1. wurtzite AlN in P63mc, O on N's site next to a vacancy of Al, charge +1, spin 3/2, about Cs symmetry, nucleus: Al with 4 N at 1.87 to 1.89 Å, 1.89 Å from the atom with the most spin, mean of 2 alike: PBEsol on HSE06 geometries (remark: a state with opposed spins is lower; the ground state is unsure) quadrupole coupling eQVzz/h of ²⁷Al 4.02 MHz, net spin on the atom (in its Voronoi cell) 0.002 electrons
2. alpha-Al₂O₃ in #167, H-vacancy pair (Hᵢ–v_Al), charge 0, spin 1, about C1 symmetry, nucleus: Al with 6 O at 1.82 to 1.99 Å, 4.91 Å from the atom with the most spin: PBEsol on HSE06 geometries (remark: the ground state is unsure) quadrupole coupling eQVzz/h of ²⁷Al 3.27 MHz, net spin on the atom (in its Voronoi cell) -0.003 electrons